With DFT (r2SCAN), we obtain for Sr4InAl3 (Pmm2) a width of hyperbolic range of 0.00 eV and a mean interband ε2 from 800 to 2500 nm of 19.
With r2SCAN shifted to the HSE06 gap, we obtain for tetragonal SrCuAs (#109) a refractive index at 589 nm (across c) of 3.95 and a refractive index at 589 nm (along c) of 5.49.
Calculations on cubic BaMg (#221) with DFT (r2SCAN) yield a bulk modulus of 17 GPa.
Calculations on trigonal BiCdPuO6 (#163) with r2SCAN+U yield a field gradient Vzz (O) of -5.47 ×10²¹ V/m², a field gradient's asymmetry (O) of 0.54, a quadrupole coupling size (O) of 3.38 MHz and a highest NQR line (O) of 0.966 MHz.
Calculations on Sc4RhPdCu2 (R-3m) with DFT (r2SCAN) yield a nearest neighbours (Sc–Cu) of 2.76 Å, a nearest neighbours (Sc–Rh) of 2.77 Å and a nearest neighbours (Sc–Pd) of 2.83 Å.
Calculations on orthorhombic Ba2CeZnS5 (#36) with r2SCAN+rVV10 shifted to the HSE06 gap yield a refractive index at long wavelengths of 2.36, an electronic permittivity of 5.59, a refractive index at 589 nm of 2.58, a birefringence at long wavelengths of 0.129, a birefringence at 589 nm of 0.198 and an onset of direct absorption at 1 per μm of 2.33 eV.
With DFT (r2SCAN), we obtain for tetragonal CaCu4As3 (#123) a mean Bader basin volume (Ca) of 13.6 Å³, a mean Bader basin volume (Cu) of 13.7 Å³ and a mean Bader basin volume (As) of 21.7 Å³.
Calculations on Ti4CuAuN2 (P-6m2) with DFT (r2SCAN) yield a field gradient Vzz (Cu) of -7.06 ×10²¹ V/m², a field gradient's asymmetry (Cu) of 0.00, a quadrupole coupling size (Cu) of 37.6 MHz, a highest NQR line (Cu) of 18.8 MHz, a field gradient Vzz (N) of -0.21 ×10²¹ V/m² and a field gradient's asymmetry (N) of 0.00.
Calculations on monoclinic Li4ScIn3Si8O24 (#3) with DFT (r2SCAN) yield a mean Bader basin volume (Li) of 3.4 Å³, a mean Bader basin volume (Sc) of 8.3 Å³, a mean Bader basin volume (In) of 11.3 Å³, a mean Bader basin volume (Si) of 2.8 Å³ and a mean Bader basin volume (O) of 15.4 Å³.
Calculations on triclinic C10H14CoN8O2 (#2) with r2SCAN+rVV10 yield a mean Bader charge (Co) of 1.47 e, a mean Bader charge (C) of 1.13 e, a mean Bader charge (O) of -1.25 e, a mean Bader charge (N) of -1.41 e and a mean Bader charge (H) of 0.07 e.
With DFT (r2SCAN), we obtain for trigonal Ti2VCo3 (#164) a volume of 12.9 Å³/atom.
Calculations on monoclinic Sr3Cu2Au4 (#12) with DFT (r2SCAN) yield an absorption of a small sphere in water (400 to 700 nm) of 24 μm²/μm³ and an absorption of a small sphere in water (700 to 1350 nm) of 13 μm²/μm³.
Calculations on LaCu2GeP (P4/nmm) with DFT (r2SCAN) yield a unscreened plasma energy of free electrons of 3.25 eV, a least unscreened plasma energy over polarisations of 1.09 eV, a lowest plasmon of 14.93 eV, a sunlight absorbed by an opaque piece of 47 %, a daylight through a 10 nm film of 23 % and a width of hyperbolic range of 0.31 eV.
With DFT (r2SCAN), we obtain for orthorhombic LiTaO3 (#62) an elastic constant (C44) of 70.1 GPa, an elastic constant (C55) of 148 GPa and an elastic constant (C66) of 41.7 GPa.
Calculations on FrIn3Br8 (P-3m1) with r2SCAN+rVV10 yield a nearest neighbours (In–Br) of 2.50 Å and a nearest neighbours (Fr–Br) of 3.72 Å.
With r2SCAN+rVV10, we obtain for PtPb3Bi (P42/mnm) a states at the Fermi level per eV per atom of its element (Pt 5d) of 0.22, a states at the Fermi level per eV per atom of its element (Pb 6s) of 0.054, a states at the Fermi level per eV per atom of its element (Pb 6p) of 0.35, a states at the Fermi level per eV per atom of its element (Bi 6s) of 0.051 and a states at the Fermi level per eV per atom of its element (Bi 6p) of 0.33.
Calculations on monoclinic La2RhZn2 (#12) with DFT (r2SCAN) yield an absorption of a small sphere in water (400 to 700 nm) of 19 μm²/μm³ and an absorption of a small sphere in water (700 to 1350 nm) of 5.1 μm²/μm³.
Calculations on orthorhombic TiMoB3 (#63) with DFT (r2SCAN) yield a states at the Fermi level per eV per atom of its element (Ti 3d) of 0.58, a states at the Fermi level per eV per atom of its element (Mo 4d) of 0.66 and a states at the Fermi level per eV per atom of its element (B 2p) of 0.073.
With DFT (r2SCAN), we obtain for rhombohedral RbK2Al3F12 (#166) an energy above hull of 32 meV/atom, a cohesive energy of 4.94 eV/atom and a density of 3.07 g/cm³.
With r2SCAN+rVV10 shifted to the HSE06 gap, we obtain for XeF2 (I4/mmm) a refractive index at long wavelengths of 1.72, an electronic permittivity of 2.96, a refractive index at 589 nm of 1.75, a birefringence at long wavelengths of 0.600, a birefringence at 589 nm of 0.650 and a Abbe number of 33.
With DFT (r2SCAN), we obtain for orthorhombic Ba6Pd2Pt (#58) a computed band gap with spin-orbit coupling of 0.00 eV.
Calculations on monoclinic Y8Ag2Zn (#12) with DFT (r2SCAN) yield a volume of 27.9 Å³/atom.
Calculations on monoclinic Rb2LaPuSe4 (#10) with r2SCAN+rVV10 yield a sizes of spin moments (with spin-orbit coupling, Pu) of 4.66 μB and a net spin moment (with spin-orbit coupling) of 4.85 μB per formula unit.
Calculations on monoclinic UB4O8 (#15) with r2SCAN+U shifted to the HSE06 gap yield an onset of direct absorption at 1 per μm of 3.20 eV, a computed onset above band gap of 0.36 eV, an onset of direct absorption at 10 per μm of 5.74 eV, a direct absorption at 589 nm of 0.00 per μm and an efficiency of an ideal solar cell 0.5 μm thick by direct absorption of 2.7 %.
Calculations on orthorhombic NiPdAs (#62) with DFT (r2SCAN) yield a resistivity times mean free path along worst axis of 12.6 ×10⁻¹⁶ Ω m².
Calculations on tetragonal MgTi2In4 (#139) with DFT (r2SCAN) yield a nearest neighbours (Mg–In) of 2.94 Å and a nearest neighbours (Ti–In) of 2.94 Å.
With hybrid DFT (HSE06), we obtain for triclinic Cs2Li2CoO4 (#2) a sizes of the largest moments within atomic spheres (Co) of 3.04 μB and a sizes of the largest moments within atomic spheres (O) of 0.46 μB.
Calculations on Nb6PdPt (I4/mmm) with DFT (r2SCAN) yield a formation energy of -0.23 eV/atom.
Calculations on rhombohedral Mg2Sc3TiS8 (#166) with DFT (r2SCAN) yield an electrons per atom (filled shells, Sc 3d) of 1.6, an electrons per atom (filled shells, Ti 3d) of 2.6, a band centre from the valence band top (filled shells, Ti 3d) of -2.62 eV, an electrons per atom (filled shells, S 3p) of 5.0 and a band centre from the valence band top (filled shells, S 3p) of -3.47 eV.
Calculations on Ti2Se3 (P21/m) with hybrid DFT (HSE06) yield a sizes of the largest moments within atomic spheres (Ti) of 0.73 μB.
With r2SCAN+U shifted to the HSE06 gap, we obtain for rhombohedral BaMn(BO3)2 (#148) a refractive index at 589 nm (across c) of 2.17 and a refractive index at 589 nm (along c) of 1.93.
With r2SCAN+rVV10, we obtain for monoclinic C13H13CuN3O3 (#4) a site moments (Cu) of 0.63 μB.